Computed values

Formula & Symmetry & Case & Method & Remark & Result & expt. \\
\hline
tetragonal FePtPd$_2$Ni$_4$ & P4mm, No. 99 & - & LDA & - & total magnetic moment per atom 0.79 Bohr magnetons per atom & - \\
W2S3Se & P3m1 & - & PBE+D3(BJ) & - & calculated minimum direct band gap 1.448 eV & - \\
ZnO & F-43m & +1.8% shear strain between [001] and [110] & LDA & - & conduction-band effective mass 0.12 m_0 & unstrained ZnO (P63mc): electron mass = 0.28 m_e (density-of-states) \\
tetragonal Sc$_2$BGe$_2$ & I4/mmm, No. 139 & - & SevenNet-0 (machine-learned potential) & doubtful: it relaxed to a cell whose proportions differ from the given one's by over 8% & B$_0$ 65 GPa & - \\